Simulation summary

Task: estimate the TM result for a substitutional lead impurity at the bismuth site (PbBi) in BiNbTi6 (Amm2) (1 in 4) (remark: doubtful: it includes the strain energy of another functional's geometry).
Answer: energy of substitution 0.34 eV

Task: estimate the SevenNet-0 (machine-learned potential) result for a substitutional gold impurity at the cobalt site (AuCo) in CoFe3Nb2 (R-3m) (1 in 4).
Answer: energy of substitution 1.19 eV

Task: estimate the r2SCAN+D3(BJ) result for a substitutional lithium impurity at the indium site (LiIn) in InSiTe3 (P-31m) (1 in 6) (remark: doubtful).
Answer: energy of substitution 0.38 eV

Task: estimate the DFT (r2SCAN) result for Bi substituting for Si (site 4 of 5) in Si5C7 (Pmm2) (1 in 20).
Answer: energy of substitution 7.18 eV

Q: What does DFT (r2SCAN) give for a substitutional cobalt impurity at the platinum site (CoPt) (site 2 of 3) in Pt3Si8Ti4Zr (Pm) (1 in 6)?
A: The energy of substitution is 0.71 eV.

Task: estimate the DFT (r2SCAN) result for a substitutional tungsten impurity at the zirconium site (WZr) (next to 4 Co and 3 Ni) in CoNi3Zr4 (Pmm2) (1 in 16).
Answer: energy of substitution 1.18 eV

Task: estimate the DFT (PBEsol) result for a substitutional sulfur impurity at the tellurium site (STe) (site 1 of 2) in AsBi3Sc8Te4 (R-3m) (1 in 8).
Answer: energy of substitution -0.30 eV

Q: What does SevenNet-l3i5 (machine-learned potential) give for a substitutional zinc impurity at the gold site (ZnAu) (4-fold site) in Au3BaGe (C2/m) (1 in 18)?
A: The energy of substitution is 0.29 eV.

Q: What does DFT (PBEsol) give for Mo substituting for Ta (site 2 of 2) in Ta3Ti2VC6 (P-1) (1 in 6)?
A: The energy of substitution is 1.32 eV.

Task: estimate the r2SCAN+rVV10 result for a substitutional tungsten impurity at the molybdenum site (WMo) in Mo3Zn (Pm-3n) (1 in 24) (remark: doubtful: it includes the strain energy of another functional's geometry).
Answer: energy of substitution 0.22 eV

Q: What does MACE-MPA-0 (machine-learned potential) give for a substitutional barium impurity at the cesium site (BaCs) (site 1 of 2) in Cs3F6Rh (R-3) (1 in 9) (remark: doubtful: it relaxed to a cell whose proportions differ from the given one's by over 8%)?
A: The energy of substitution is -2.40 eV.

Task: estimate the r2SCAN+D3(BJ)-ATM result for a substitutional scandium impurity at the barium site (ScBa) (site 3 of 3) in hexagonal perovskite Ba5Nb4O15 (1 in 5).
Answer: energy of substitution 0.77 eV

Q: What does mBEEF give for a substitutional ruthenium impurity at the iron site (RuFe) in FeNb3Zr2 (R-3m) (1 in 4) (remark: doubtful: it includes the strain energy of another functional's geometry)?
A: The energy of substitution is -1.33 eV.

Q: What does hybrid DFT (HSE06) give for a substitutional oxygen impurity at the nitrogen site (ON) (site 4 of 4) in C4N4Nb5Ta3 (Cm) (1 in 12)?
A: The energy of substitution is -1.39 eV.

Q: What does optB88-vdW give for a substitutional phosphorus impurity at the tellurium site (PTe) (site 2 of 7) in HfPd3SeTe7 (P3m1) (1 in 21) (remark: doubtful: it includes the strain energy of another functional's geometry)?
A: The energy of substitution is 0.69 eV.

Q: What does DFT (PBEsol) give for a substitutional iron impurity at the gallium site (FeGa) (site 1 of 2) in GaInP2 (P1) (1 in 8)?
A: The energy of substitution is 1.84 eV.